Computed values

formula, symmetry, case, method, remark, result
pair of neutral He and W atoms in vacuum, -, "most stable electronic state found, E = 0 for the dissociated atoms", scalar-relativistic Hartree-Fock, "not checked against measurements; lacks spin-orbit coupling, which matters here", potential energy of interaction with the atoms 2 Å apart 0.747 eV; potential energy of interaction with the atoms 2.2 Å apart 0.492 eV; potential energy of interaction with the atoms 2.4 Å apart 0.327 eV; potential energy of interaction with the atoms 2.6 Å apart 0.215 eV; potential energy of interaction with the atoms 2.8 Å apart 0.139 eV; potential energy of interaction with the atoms 3 Å apart 0.088 eV
GdScO3 (perovskite), -, "equilibrium Pnma lattice, pseudocubic axes a, b, c from shortest to longest", PBEsol on r2SCAN+rVV10 geometries, not checked against measurements, "mean Born dynamical charge of gadolinium in the a direction 3.51 e; average Gd Born charge Z* parallel to b 4.05 e; avg. Gd Born effective charge (BEC, cc component) 4.05 e; mean Born dynamical charge of scandium in the a direction 3.94 e; average Sc Born charge Z* parallel to b 4.08 e; avg. Sc Born effective charge (BEC, cc component) 4.08 e"
adsorbate-free C54-TiSi2(001) with respect to amorphous SiO2 with 4.1 surface OH groups/nm², -, "initial uptake of tricarbonyl(trimethylenemethane)ruthenium after the inhibitor pyridine (100 Pa; a full layer wherever it stays), precursor gas at 10 Pa", transition-state theory on r2SCAN+rVV10 (no better than guessing on published processes), "this method missed its lab check on sticking probabilities; first steps on ideal surfaces, not a film's selectivity; one patch of a glass that a learned potential made; the reference surface relaxed to a lower form; the slab has a lower form; this approach missed its lab check on selectivity; uptake on TiSi2(001) is rough", "orders of magnitude in uptake-rate ratio, TiSi2(001) over SiO2, at 150 °C -20.4"
CCHCH(C)O* → CCHCHO* + C* on Ru(0001), -, -, optB88-vdW//rev-vdW-DF2, the same calculation in rev-vdW-DF2 missed its lab check, activation barrier relative to the adsorbed reactant 0.70 eV
clean p(2×2)-reconstructed Si(100) surface with asymmetric dimers, -, "band of the Si-Si stretch of Si bonded to three C and Si (mixed with the motion of the slab's own bonds; one mode per cell) at the reacting site after the step SiMe3Cl → SiMe3* + Cl*, 1.2 nm² surface cell", r2SCAN+rVV10, "not checked against measurements; this method's intensities are noisy on Si and Ge, and weak ones by twofold or more; the product may have lower forms", "integrated IR absorption intensity per cell, polarised along the surface normal 0.2 km/mol"
gaseous triphenylbismuth (BiPh3), -, "C atom (bonded to H and 2 C; the 3rd highest in binding energy of 3 such; one of 6 alike), single molecule in vacuum", HSE06 ΔSCF on r2SCAN+rVV10 geometries, "its lab check passed, but lacked some of these elements", "C 1s BE (vs. E_vac, one-point calibration to experiment) 289.74 eV; C 1s chemical shift referenced to the carbon atom bonded to 4 H in the free CH4 molecule -1.10 eV"
low-density a-InGaZnO4 (ρ = 5.53 g/cm³), -, "O atom (neighbours Ga at 2.12 Å (which has 5 O), In at 2.12 Å (6 O), In at 2.17 Å (5 O), In at 2.18 Å (4 O); 3.75 Å from the defect) at an O vacancy holding one H (charge 0; as H on metal; the missing O was bonded to 4 In; nearest metals In at 2.1 Å, In at 2.2 Å, In at 2.6 Å, In at 2.7 Å and Ga at 3.6 Å)", r²SCAN, not checked against measurements; a learned potential made the glass; this form is never the stable one in HSE06, oxygen-17 isotropic hyperfine coupling (HFC) -35.5 MHz; ¹⁷O hyperfine tensor eigenvalue closest to zero -25.0 MHz; principal ¹⁷O hyperfine coupling constant of intermediate magnitude -25.2 MHz; ¹⁷O hyperfine tensor eigenvalue of greatest magnitude -56.3 MHz
β-Si3N4, P63/m, "interstitial Pt, charge +1, spin 1/2, about Ci symmetry, nucleus: Si with 4 N at 1.73 to 1.74 Å, 5.65 Å from the atom with the most spin, mean of 2 alike", r2SCAN on HSE06 geometries, the isotropic part lacks core polarization, ²⁹Si isotropic hf coupling (A_xx + A_yy + A_zz)/3 -0.69 MHz; silicon-29 dipolar hyperfine coupling constant (A∥ − A_iso)/2 -0.19 MHz
α-Al2O3, -, "N–C defect pair (N_O–C_O), charge +2, spin 1/2, about C1 symmetry, nucleus: Al with 5 O at 1.82 to 2.01 Å and 1 N at 2.25 Å, 3.17 Å from the atom with the most spin", r2SCAN on HSE06 geometries, the isotropic part lacks core polarization, ²⁷Al isotropic hyperfine coupling constant 18.3 MHz; b(²⁷Al) = (A_∥ − A_iso)/2 2.56 MHz
interstitial N at the coincidence interface of RuAl(110) with N-terminated TiN(111), -, "one solute atom per 1.64 nm², matched at 13:21 surface cells, rotated by 11.3°, TiN strained by 1.7% and -1.2%", RPBE, "the same calculation in r2SCAN missed its lab check; an idealized interface, with no sites tried inside the TiN", "Rice-Wang embrittlement energy per solute atom, signed negative for embrittlers and positive for cohesion enhancers, solute ending up on the TiN fracture surface -0.48 eV"
amorphous In-Ga-Zn oxide (In:Ga:Zn = 1:3:6), -, "O atom (bonded to 2 In and 2 Zn; 3.13 Å from the defect) at an O vacancy (charge +2; the missing O was bonded to 4 Zn; nearest metals Zn at 2.2 Å, Zn at 2.3 Å, Zn at 2.5 Å, Zn at 2.6 Å and Zn at 2.7 Å)", r²SCAN, such values missed their lab check; a learned potential made the glass, ¹⁷O QCC (C_Q) -2.32 MHz; electric field gradient asymmetry parameter 0.35
first intermediate in the aqueous cleavage of the Si-O bond of SiF3-OPO(OH)2 (a cluster model of phosphosilicate glass) by water, -, "3 further explicit waters, in pure water, associative path; at this point: adduct", ωB97M-V/SMD//B3LYP-D4, -, Wiberg bond order (WBO) of the silicon–oxygen bond to the leaving group 0.65; net atomic charge of the silicon centre from intrinsic atomic orbitals 2.05 e; IAO charge on the leaving O -0.98 e
"GaN (wurtzite), B content 8.33% of cation sites", -, "(0001) film, -1% biaxial strain, Ga44B4N48 SQS cell, homogeneous polarization switching via the h-BN-like structure", r2SCAN+rVV10, -, average volume per cation in the transition-state structure 22.08 Å3; axial ratio c/a of the saddle-point configuration 1.722; calculated E_g (at the transition state) 2.74 eV
Ge, -, "H–C defect pair (H_i–C_Ge), μ_tot(q = 0) = 1 μB, μ_tot(q = -1) = 0 μB, q = 0 in a metastable atomic configuration", r²SCAN, it has rearranged away from the named sites; one charge would lose its carrier to a band; depends on the cell's size, configuration-coordinate difference ΔQ between the q = 0 and q = -1 equilibrium geometries 3.17 amu^½ Å; peak atomic displacement for the 0/-1 charge-state pair 0.29 Å
bare Mo(110), -, "H2O adsorbed on a full inhibitor layer of acetic acid (bound by AcOH → C2H3O* + O* + ½ H2; 3.9 per nm²), 1.54 nm² cell", r2SCAN+rVV10, this method missed its lab check on layers' densities and losses, "energy of molecular adsorption, with negative values meaning bound -0.52 eV"
SiO2 on 4H-SiC(11-20), -, O atom (bonded to 1 C at 1.37 Å and 1 Si at 1.66 Å with an angle of 114°; bonded to the added C; 2.8 Å into the amorphous SiO2 from the interface) at interstitial C (charge +2; 3.9 Å into the amorphous SiO2 from the interface) in a stack, HSE06, one small model of the interface; includes a wider rearrangement of the stack; not converged with the cell's size, net charge on O from ground-state IAO population analysis -0.62 e